Simulation summary

rev-vdW-DF2 gives the sublimation 1/2 Ga2(C3H7S)6(s) → GaC9H21S3(g) (C3H7S has SMILES CC(C)[S-]) (molecular crystal, space group P-1, 1 formula unit per primitive cell, hypothetical packing copied from the Al analogue, an ordered model of a disordered crystal) (remark: this method missed its lab check on differences between like compounds) a zero-point energy contribution to the sublimation enthalpy of -3.0 kJ mol⁻¹.